PBEsol run on hexagonal ScGaO3 (space group P6_3/mmc), +2% uniaxial strain parallel to [0001] finished: mean transverse strain = -0.590 %
PBEsol run on monoclinic RuCuAl4 (space group P2_1/m), -1.5% uniaxial strain parallel to [001] (remark: doubtful) finished: mean transverse strain = 0.537 %
PBEsol run on trigonal TiSi3O8 (space group P3m1), +1.2% uniaxial strain parallel to [1-100] finished: mean transverse strain = -0.419 %
PBEsol run on hexagonal Mg2Ti3O8 (space group P6_3mc), +0.75% uniaxial strain parallel to [0001] finished: mean transverse strain = -0.136 %
PBEsol run on GeScInSe4 (space group I-4m2), -1% uniaxial strain along [001] finished: mean transverse strain = 0.158 %
r²SCAN+D3(BJ) run on trigonal TaW2MoS8 (space group P3m1), +3% uniaxial strain parallel to [1-100] finished: mean transverse strain = -0.545 %
PBEsol run on WC-type niobium(III) nitride, +1% uniaxial strain parallel to [0001] finished: mean transverse strain = -0.173 %
PBE run on trigonal BaSrCaMgSi2O8 (space group P3m1), -1.5% uniaxial strain parallel to [0001] finished: mean transverse strain = 0.314 %
PBEsol run on tetragonal rutile vanadium(IV) oxide, -1% uniaxial strain parallel to [001] finished: mean transverse strain = 0.275 %
PBEsol run on trigonal GeSn5 (space group P3m1), -4.5% uniaxial strain parallel to [0001] finished: mean transverse strain = 1.225 %
PBE run on Cu2Co2AsSb (space group P4mm), +0.75% uniaxial strain along [110] finished: mean transverse strain = -0.209 %
PBEsol run on hexagonal Zr6CoAl2 (space group P-62m), +4.5% uniaxial strain parallel to [11-20] finished: mean transverse strain = -1.203 %